Simulation summary

r²SCAN predicts that La replacing Ni in Ni2Al3 (space group P-3m1) (remark: not checked against measurements) has a heat of solution of lanthanum (references: bulk La and bulk Ni) of 3.14 eV.
RPBE on r²SCAN geometries predicts that Co replacing Si in Ni2Si (space group Pnma) (remark: not checked against measurements) has a heat of solution of cobalt (references: bulk Co and bulk Si) of 1.83 eV.